When rhombohedral RuFe3C4 (R3) (-1.5% biaxial strain in the (11-20) plane) is calculated with LDA (remark: doubtful: the gap is so narrow that the bands may be inverted), the harmonic average of the effective mass of holes over crystal directions is 2.636 m_e.